Computed values

When the reaction [I]* + HfCp(NMe2)3 → NMe2* + [I]Hf(C5H5)(NMe2)2 (HfCp(NMe2)3 = (cyclopentadienyl)tris(dimethylamido)hafnium) at a full inhibitor layer of iodoethane (bound by EtI → C2H4* + I* + ½ H2; 2.7 per nm²) on clean W(110) (1.48 nm² cell) is calculated with r2SCAN+rVV10, the net Bader charge of the reacting W atom at the TS is 0.34 e, the net Bader charge of the reacting I atom at the TS is -0.47 e, the net Bader charge of the reacting Hf atom at the TS is 2.28 e and the net Bader charge of the reacting N atom at the TS is -1.17 e.